First-principles data

Q: What does mBEEF give for Sn2TiO4 in P42/mbc (+3% uniaxial strain along [110], other dimensions held)?
A: The CBM effective mass is 1.26 m_e.

Q: What does GLLB-SC give for ScBiO₄ in Cmmm (under an applied pressure of 6 GPa)?
A: The CBM effective mass is 0.34 m_e.

Q: What does GGA-PBEsol give for SrSiCl₆ in Fm-3m (in the unit cell of BaSiCl₆)?
A: The CBM effective mass is 0.47 m_e.

Task: estimate the revTPSS result for MgSnO₂ in Pmn2₁ (in the unit cell of CdSnO₂) (remark: doubtful).
Answer: CBM effective mass 0.58 m_e

Task: estimate the GLLB-SC result for wurtzite AlP ((0001) in-plane biaxial strain of -0.75%).
Answer: CBM effective mass 0.33 m_e

Q: What does GGA-PBEsol give for KTlBa2Br6 in R3?
A: The CBM effective mass is 1.33 m_e.

Q: What does r²SCAN give for Sr₂SiCN₄ in C2/m ((001) in-plane biaxial strain of -1.6%)?
A: The CBM effective mass is 0.59 m_e.

Q: What does PBEsol+U give for Li2ZnSnS4 in Pc?
A: The CBM effective mass is 0.37 m_e.

Task: estimate the HSE result for CsGeBiI6 in P312.
Answer: CBM effective mass 0.61 m_e

Q: What does revTPSS give for Ca₃Al₃Sn₂NbO₁₄ in P321?
A: The CBM effective mass is 0.50 m_e.

Q: What does r²SCAN give for Sr₃MgFe₂O₉ in P-3m1 ((0001) in-plane biaxial strain of -1.5%)?
A: The CBM effective mass is 0.60 m_e.

Task: estimate the PBEsol+U result for RbNiO₆I in P312 (under an applied pressure of 1.5 GPa).
Answer: CBM effective mass 2.71 m_e

Task: estimate the GGA-PBEsol result for AgCd₂AlSe₄ in Cm (remark: doubtful: the gap is so narrow that the bands may be inverted).
Answer: CBM effective mass 0.07 m_e

Q: What does TASK give for SiI₃ in R-3?
A: The CBM effective mass is 1.79 m_e.

Q: What does HSE12 give for Se in C222₁?
A: The CBM effective mass is 0.68 m_e.

Q: What does HSE give for K3BiAs6Se12 in P-3?
A: The CBM effective mass is 0.35 m_e.